Compound, Space group, System, Functional, Remark, Result, observed
ordered Hf₀.₂Ti₀.₈Se₂, P3̄m1, "Sb substitutional on Se (site 4 of 5), Sb doping level: 3.33%", rev-vdW-DF2, -, DOS within ~0.4 eV of EF 0.362 states/eV per atom, -
spinel Ti₂MnO₄, -, -, DFT-PBE, -, DOS within ~0.4 eV of EF 0.491 states/eV per atom; spin polarisation of the electronic states near the Fermi level -47.02 %; largest atomic spin magnetic moment 4.179 μ_B, -
PtSnSSe₃, P3m1, "N substitutional on S, 1 in every 4 substituted", rSCAN, -, DOS within ~0.4 eV of EF 0.158 states/eV per atom, -
TaSi₂C₂Sn, Imm2, -, revPBE, -, DOS within ~0.4 eV of EF 0.356 states/eV per atom, -
ordered TaMoS₂.₅Te₁.₅, Cm, "In substitutional on Mo (12-fold site), In doping level: 25%", DFT-r2SCAN, "doubtful: the average over energy may be far from the value at the Fermi level itself, and can even change the other way", DOS within ~0.4 eV of EF 0.307 states/eV per atom, -
α-manganese arsenide, P6₃/mmc, -, PW91, -, DOS within ~0.4 eV of EF 0.724 states/eV per atom; spin polarisation of the electronic states near the Fermi level -19.63 %; largest atomic spin magnetic moment 2.788 μ_B, "ordered moment = 2.7 μB (powder, for Mn, 293 K, form factor extrapolated to H = 0, neutron diffraction)"
SnSi₂Ge₃, P3m1, "neutral antisite Sn on the Si sublattice (site 1 of 2), 24-site supercell", DFT-r2SCAN, -, DOS within ~0.4 eV of EF 0.049 states/eV per atom, -
PbGe₇, Pmm2, "neutral antisite Pb on the Ge sublattice (site 4 of 5), 32-site supercell", DFT-r2SCAN, -, DOS within ~0.4 eV of EF 0.073 states/eV per atom, -
Sn3Ge5CSi3, P3m1, "Al substituting for Ge (site 5 of 5), 20% Al", optB86b-vdW, -, DOS within ~0.4 eV of EF 0.197 states/eV per atom, -
Co₃Ti₃Si₂Ge, P6̄, -, DFT-PBEsol, -, DOS within ~0.4 eV of EF 0.747 states/eV per atom; largest atomic spin magnetic moment 0.001 μ_B, -
Pt3NiSi4, Pm, -, rSCAN, -, DOS within ~0.4 eV of EF 0.255 states/eV per atom, -
platinum(IV) sulfide, Pa3̄, -, DFT-r2SCAN, -, DOS within ~0.4 eV of EF 0.623 states/eV per atom, -